Simulation summary

Q: What does r²SCAN+SOC give for the (100) surface of Ca2Pt2Ge [Fdd2] (4.9 Å film) (remark: doubtful: it includes the strain energy of another functional's geometry)?
A: The surface energy γ is 1.21 J/m^2.